DFT results

| Crystal | Case | Method | Remark | Result |
|---|---|---|---|---|
| gas-phase conversion of Ti(NH2)3F to Ti(NH2)4 via protonolysis by NH3 with release of HF | - | ωB97X-D3(BJ) | - | activation entropy at 298 K and 1 bar (from separated reactants, singlet path) -153.6 J/(mol K); zero-point contribution to the activation enthalpy (from separated reactants, singlet path) 0.1 kJ/mol |
| gas-phase protolytic ligand exchange between RuF5 and (CH3)2NNH2 forming Ru(CH3N(CH3)NH)F4 and HF | - | ωB97X-D3(BJ) | - | activation entropy at 298 K and 1 bar (from separated reactants, quartet path) -164.0 J/(mol K); zero-point contribution to the activation enthalpy (from separated reactants, quartet path) -7.8 kJ/mol |
| the gas-phase ligand exchange Ti(CH3)Cl3 + SiH2Cl2 → TiH(CH3)Cl2 + SiHCl3 | - | ωB97X-D3(BJ) | - | activation entropy at 298 K and 1 bar (from separated reactants, singlet path) -168.9 J/(mol K); zero-point contribution to the activation enthalpy (from separated reactants, singlet path) 1.3 kJ/mol |
| the gas-phase protolysis Ni(CH2CHCH2)2 + HBr → Ni(CH2CHCH2)Br + CH3CHCH2 | - | ωB97X-D3(BJ) | - | activation entropy at 298 K and 1 bar (from separated reactants, singlet path) -137.4 J/(mol K); zero-point contribution to the activation enthalpy (from separated reactants, singlet path) 2.0 kJ/mol |
| vapor-phase conversion of MoBr4 and N2O to MoOBr4 and N2 via oxygen transfer | - | ωB97X-D3(BJ) | spin-contaminated | activation entropy at 298 K and 1 bar (from separated reactants, singlet path) -144.1 J/(mol K); zero-point contribution to the activation enthalpy (from separated reactants, singlet path) -5.4 kJ/mol |
| gas-phase oxygen transfer MoCp(CO)(NO) + N2O → MoOCp(CO)(NO) + N2 | - | ωB97X-D3(BJ) (ωB97X-V for some structures) | - | activation entropy at 298 K and 1 bar (from separated reactants, singlet path) -162.0 J/(mol K); zero-point contribution to the activation enthalpy (from separated reactants, singlet path) -1.5 kJ/mol |
| gas-phase abstraction Rh(EtCp)(chd) + OH → Rh(cyclo[C(CH2CH2)CHCHCHCH])(chd) + H2O | chd: 1,3-cyclohexadiene | ωB97X-D3(BJ) | - | activation entropy at 298 K and 1 bar (from separated reactants, doublet path) -147.6 J/(mol K); zero-point contribution to the activation enthalpy (from separated reactants, doublet path) -4.7 kJ/mol |
| gas-phase conversion of SiCl(CH3)(NH2)2 to SiCl(NH2)3 via protonolysis by NH3 with release of CH4 | - | ωB97X-D3(BJ) | - | activation entropy at 298 K and 1 bar (from separated reactants, singlet path) -175.9 J/(mol K); zero-point contribution to the activation enthalpy (from separated reactants, singlet path) 1.5 kJ/mol |
| the gas-phase ligand exchange Hf(N(CH3)2)4 + SiH(CH3)3 → HfH(N(CH3)2)3 + Si(CH3)3(N(CH3)2) | - | ωB97X-D3(BJ) | - | activation entropy at 298 K and 1 bar (from separated reactants, singlet path) -231.2 J/(mol K); zero-point contribution to the activation enthalpy (from separated reactants, singlet path) 14.8 kJ/mol |
| gas-phase abstraction Ru(MeCp)2 + NH2 → Ru(cyclo[C(CH2)CHCHCHCH])(MeCp) + NH3 | - | ωB97X-D3(BJ) | - | activation entropy at 298 K and 1 bar (from separated reactants, doublet path) -139.8 J/(mol K); zero-point contribution to the activation enthalpy (from separated reactants, doublet path) -1.5 kJ/mol |
| the gas-phase protolysis MoF5 + (CH3)3CNH2 → Mo((CH3)3CNH)F4 + HF | - | ωB97X-D3(BJ) | - | activation entropy at 298 K and 1 bar (from separated reactants, doublet path) -190.4 J/(mol K); zero-point contribution to the activation enthalpy (from separated reactants, doublet path) -0.3 kJ/mol |
| the gas-phase oxidative addition Rh(hfac)(CO)2 + Si2H6 → Rh(SiH3)2(hfac)(CO)2 | hfac: hexafluoroacetylacetonate | ωB97X-D3(BJ) | - | activation entropy at 298 K and 1 bar (from separated reactants, singlet path) -168.7 J/(mol K); zero-point contribution to the activation enthalpy (from separated reactants, singlet path) 4.1 kJ/mol |
| gas-phase conversion of MoCl3F3 to MoCl4F2 via protonolysis by HCl with release of HF | - | ωB97X-D3(BJ) | - | activation entropy at 298 K and 1 bar (from separated reactants, singlet path) -155.9 J/(mol K); zero-point contribution to the activation enthalpy (from separated reactants, singlet path) 2.2 kJ/mol |
| vapor-phase HF addition to WOCl4 producing W(OH)Cl4F | - | ωB97X-D3(BJ) | - | activation entropy at 298 K and 1 bar (from separated reactants, singlet path) -141.7 J/(mol K); zero-point contribution to the activation enthalpy (from separated reactants, singlet path) 0.0 kJ/mol |
| gas-phase oxygen transfer Ru(CH3)Cp(CO) + N2O → RuO(CH3)Cp(CO) + N2 | - | ωB97X-D3(BJ) | spin-contaminated | activation entropy at 298 K and 1 bar (from separated reactants, singlet path) -152.6 J/(mol K); zero-point contribution to the activation enthalpy (from separated reactants, singlet path) -2.1 kJ/mol |
| gas-phase conversion of Co(CH2CHCH2)(CO)3 to Co(OOH)(CO)3 via protonolysis by H2O2 with release of CH3CHCH2 | - | ωB97X-D3(BJ) | - | activation entropy at 298 K and 1 bar (from separated reactants, triplet path) -118.9 J/(mol K); zero-point contribution to the activation enthalpy (from separated reactants, triplet path) -20.7 kJ/mol |